First-principles data

diamond cubic silicon, sulfur–vacancy pair (SSi–VSi), charge +1, spin 1/2, about Cs symmetry, nucleus: Si with 4 Si at 2.35 to 2.36 Å, 3.83 Å from the atom with the most spin, mean of 2 alike
functional: HSE
local spin population from Voronoi analysis: 0.037 electrons
local s-channel spin population (PAW-sphere projection): 0.003 electrons
p-orbital spin population in the atom's PAW sphere: 0.014 electrons
integrated d spin density inside the atomic PAW sphere: 0.001 electrons

gas-phase dissociative ionization e⁻ + ZrCp2Me → ZrCpMe + Cp⁺ + 2 e⁻
functional: B2GP-PLYP-D3(BJ)//ωB97X-D3(BJ)
remark: not checked against measurements
thermochemical reaction threshold ΔE(0 K): 13.07 eV

freestanding ZrO2 membrane with (001) faces and 2 cation layers, derived from the polar oIII polymorph (Pca2_1), polar axis [001], (1×2) surface cell of 53 Å², 1 O²⁻ per cell transferred from the P− to the P+ surface, signs refer to the as-cut polarization
functional: r²SCAN+rVV10
remark: not checked against measurements; the film left that phase as it relaxed, and what it became depends on the search; rough, as the bare film leaves this phase
per-pair energy of adding charges to the surfaces of the bare film (negative means energetically favourable): 0.337 eV

2-atom Cu cluster on β-Si3N4(0001) with 6.0 Si-H and 6.0 NH per nm², lowest-energy 3D or upright configuration
functional: r²SCAN+rVV10
shortest intracluster Cu–Cu distance: 2.23 Å
shortest distance to a surface H atom: 1.90 Å
net atomic charge summed over the cluster, Bader method: 0.00 e
net spin magnetisation of the cluster by Hirshfeld partitioning: 0.0 Bohr magnetons
cluster–substrate binding energy excluding the relaxation of the detached cluster (positive = bound): 1.60 eV

Ce-doped tetragonal ZrO2 (P42/nmc) with 37.5% of the cation sites substituted, 0 GPa, Zr20Ce12O64 quasirandom supercell, single configuration
functional: r²SCAN+rVV10
mean net Bader charge of Ce: 2.41 e
mean net Bader charge of Zr: 2.69 e
mean net Bader charge of O: -1.29 e

amorphous In-Ga-Zn oxide (In:Ga:Zn = 5:1:3), In atom (neighbours O at 2.11, 2.14, 2.21, 2.25 and 2.27 Å; H at 2.00 Å; nearest metal Ga at 3.19 Å; 2.0 Å from the defect) at interstitial H (charge -1; as H on metal; nearest metals In at 2.0 Å, In at 2.1 Å, In at 2.3 Å, Zn at 2.8 Å and Ga at 3.4 Å)
functional: HSE06 on r²SCAN geometries
remark: such values missed their lab check, which had only other elements; a learned potential made the glass; usually not the lowest form at this charge
¹¹⁵In C_Q: 192 MHz
electric field gradient asymmetry parameter: 0.44

indium gallium zinc oxide (ZnInGaO4) (space group R3m, rhombohedral), indium-site iron (FeIn), ordered structure, charge state +2, 3 unpaired electrons, phonon-carrier scattering neglected, defect concentration 1×10²⁰ cm⁻³, directionally averaged
functional: HSE06 (partly with r²SCAN force constants) + T-matrix and Boltzmann transport
remark: the same calculation in r2SCAN missed its lab check on dopants that give free carriers; the defect's scattering is probably a little low; leaves out scattering by the defect's spin or reorientation; the change in the bonds probably reaches beyond the atoms calculated; the real, disordered material conducts heat much less well; probably a little high, from the phonon mesh
loss of lattice thermal conductivity (LTC) at 300 K: 18 %
300 K thermal resistivity rise due to defects: 8.9 m K/kW

Mo(N(CH3)2)4 adsorbed on Mo(110) precovered with 11.4 O per nm², slab cell with a surface area of 1.75 nm²
functional: rev-vdW-DF2
remark: includes a transfer of charge that depends on the cell, and is probably overstated; an adsorbed state may be short-lived; it may split as it lands; the layer has a lower arrangement that the search missed
longest Mo–N bond in the adsorbed species: 1.95 Å
length of the C–N bond in the adsorbed state: 1.46 Å

aqueous SiH3-SnH3 + HF reaction (Si–Sn cleavage, SiGeSn cluster model), associative pathway, 3 additional explicit waters, etchant concentration 1 mol/L
functional: ωB97M-V/SMD//B3LYP-D4
remark: this method missed its lab check
electronic complexation energy (reactant complex minus separated reactants): -17.9 kJ mol⁻¹
relative electronic energy of TS1 (Si–F formation and 2 H transfers, separated reactants taken as zero): 23.6 kJ mol⁻¹
first-intermediate (adduct) electronic energy relative to the free reactants: 19.1 kJ mol⁻¹
INT2 electronic energy relative to infinitely separated reactants (bond broken, new substituent on the central atom): 14.0 kJ mol⁻¹
relative electronic energy of TS3 (transfer of 2 H, separated reactants = 0): 26.9 kJ mol⁻¹
electronic energy ΔE of the product complex referenced to the free reactants: -78.1 kJ mol⁻¹

SiH4(ads) on Si-terminated WSi2(112), tetragonal phase
functional: detailed balance with unit sticking on rev-vdW-DF2
remark: this method missed its lab check on binding energies
log₁₀ of the desorption rate coefficient in s⁻¹ at 200 °C: 11.5
log₁₀ of the desorption rate coefficient in s⁻¹ at 300 °C: 11.7
log₁₀ of the desorption rate coefficient in s⁻¹ at 400 °C: 11.8

h-BN (space group P63/mmc), Ga on B's site
functional: r²SCAN+rVV10 with HSE06 band edges
remark: a further charge may be stable
most positive stable charge state: 1 e
lowest stable charge state: -2 e

InAl7N8 (space group Cm), Y on Al's site, an ordered alloy, on the 2a site with 4 N neighbours at a mean 1.91 Å
functional: r²SCAN
shortest Y–N bond length, q = +1: 2.17 Å
off-center displacement of Y (charge state +1): 0.08 Å
shortest Y–N bond length, q = 0: 2.18 Å
off-center displacement of Y (charge state 0): 0.04 Å